Formula  Space group  System  Method  Remark  Mean electron mass [m_e]
InSe  -  sheet, -0.75% biaxial strain in its plane  DFT-PBE  -  0.18
lanthanum scandium aluminum oxide LaScAl2O6  P-3m1, #164  -  DFT-r2SCAN  -  2.33
WMoS4  Pm  +2.25% biaxial strain in the (001) plane, other dimensions held  GFN1-xTB (tight binding)  doubtful  0.69
barium strontium titanium oxide Ba2SrTi3O9  Pm, #6  -  DFT-PBE  -  0.82
cadmium mercury zirconium sulfide CdHgZr2S6  R32, #155  -  DFT (LDA)  -  0.38
K2ReCl3Br3  R3m, #160  -  DFT-PBE  doubtful  1.57
Ga3P2As  P3m1, #156  -  DFT-PBEsol  doubtful  0.09
lanthanum yttrium scandium oxide LaYSc2O6  P-3m1, #164  (10-10) in-plane biaxial strain of +3%  DFT-PBE  -  0.99
potassium scandium tin oxide KScSn2O6  P4/mmm, #123  -  DFT-PBE  -  0.21
hafnium zirconium oxide HfZr3O8  Amm2, #38  (010) in-plane biaxial strain of -1%  DFT-PBEsol  -  0.77
hafnium tin oxide HfSnO4  R-3m, #166  -  LAK  -  0.38
SrZrN2  P4/nmm  at 20 GPa  DFT-r2SCAN  doubtful  0.31
In3GaSe3S  -  sheet, -1.5% biaxial strain in its plane  DFT-PBEsol  -  0.22
indium gallium selenide InGaSe2  P3m1, #156  under biaxial strain of +1.5% in the (0001) plane, other dimensions fixed  PBEsol+D3(BJ)  doubtful: the gap is so narrow that the bands may be inverted  0.07
hafnium titanate  Pc, #7  fixed HfZrO4 cell  DFT-PBE  doubtful  3.45
matlockite (PbFCl)  -  -  DFT-PBE  -  0.46
GeSiO4  P21, #4  (001) in-plane biaxial strain of -0.75%  DFT-PBE  -  0.59
zinc indium gallium telluride ZnInGaTe4  C2, #5  (001) in-plane biaxial strain of -1.5%  DFT-r2SCAN  doubtful  0.24
SbAsF6  Pm, #6  -  PBE+D3(BJ)  -  1.60
Tl2Ga2SeTe3  Cmcm, #63  -  DFT-PBEsol  doubtful: the gap is so narrow that the bands may be inverted  0.14
WSSe  P3m1, #156  under biaxial strain of +2.4% in the (0001) plane, other dimensions fixed  GFN1-xTB (tight binding)  -  0.62
Na3AgH4O4  Cm  -2.25% uniaxial strain along [010]  RPBE  -  0.44
SnSi7C8  P3m1, #156  -  PW91  -  0.38
yttrium scandium indium nitride YSc6InN8  C2/m, #12  under uniaxial strain of +2.4% in the [001] direction, other dimensions fixed  DFT-PBE  -  0.30
sodium mercury iodide Na2HgI4  I-4, #82  (001) in-plane biaxial strain of +2%  DFT-r2SCAN  -  0.55
zinc hafnium oxide ZnHfO3  R3c, #161  -  DFT-PBEsol  -  0.37
potassium tin phosphide KSn3P3  Pnma, #62  -3.6% [010] uniaxial strain  DFT-PBE  doubtful  0.35
Ba4HfZrTi2O12  Amm2, #38  -  DFT-r2SCAN  doubtful  0.89
brownmillerite Sr2In2O5  Ima2, #46  -0.8% [100] uniaxial strain  DFT-r2SCAN  -  0.32
gallium aluminum arsenide Ga2AlAs3  I-4m2, #119  -  DFT (LDA)  -  0.06
AlB3P4  P-43m, #215  +3% [111] uniaxial strain  DFT (LDA)  -  0.43
gallium aluminum oxide GaAlO3  R3c, #161  under biaxial strain of +1.6% in the (0001) plane, other dimensions fixed  GLLB-SC  -  0.36